Simulation summary

[r2SCAN+rVV10] clean β2(2×4) reconstruction of InAs(001), reaction Zn(C2H5)2(g) → ZnC2H5* + C2H5* (dissociative adsorption; ZnC2H5 goes to the As atom and C2H5 to the In atom) at a threefold atom at the trench's edge and the dimer atom that it bears (bare In and bare As), 2.96 nm² slab cell: R(Zn-As) in the transition-state geometry, new bond = 2.51 Å, R(C-In) in the transition-state geometry, new bond = 2.40 Å, transition-state interatomic distance of the Zn–C bond broken in the reaction = 2.22 Å, lower bound on the magnitude of the imaginary frequency at the transition state = 32 cm^-1